crystal	symmetry	theory	density [g/cm³]	energy above competing phases [meV/atom]	cohesive energy [eV/atom]
ZrSi3C4	No. 156	DFT (PBE)	4.06	274	6.51